Q: What does DFT-LDA give for Ag3TaS2Te2 [No. 5] (on the lattice of Ag3BiS2Te2)?
A: The calculated bandgap energy is 0.4 eV.

Q: What does AM05 give for NbMoAs2 [No. 44]?
A: The formation energy from the elements is -0.5 eV atom⁻¹.

Task: estimate the optB86b-vdW result for V2Au [No. 12] (-1.6% uniaxial strain along [001]).
Answer: density of states within about 0.2 eV of the Fermi energy 1.020 states/eV per atom

Q: What does HISS give for Ti2W2C3 [No. 12]?
A: The cell volume per atom is 11 Å3/atom.

Q: What does HSE06 hybrid DFT give for V2NiSi [No. 123] (remark: without LO-TO splitting)?
A: The highest optical phonon frequency at Γ is 401 cm-1.

Q: What does DFT (PBEsol) give for Pt2Pd2Co3Ni [C2/m]?
A: The formation energy from the elements is 0.0 eV atom⁻¹.

Q: What does r2SCAN meta-GGA give for Be3CdZn2Se6 [P3m1]?
A: The formation energy from the elements is -0.8 eV atom⁻¹.

Task: estimate the evGW0@r2SCAN result for Li2YAlO4 [No. 121].
Answer: calculated lowest direct bandgap 7.794 eV